{"compound": "beta-sodium gallate", "method": "r2SCAN", "net magnetic moment μ [Bohr magnetons per atom]": 0.00}